| Formula | Space group | Theory | Cell volume per atom [Å^3/atom] |
|---|---|---|---|
| RbMgLaMoO6 | F-43m | PET-OMat-S+D3(BJ) (machine-learned potential) | 13 |
| ordered Ta0.5Nb0.5C | P4/mmm | PBEsol | 11 |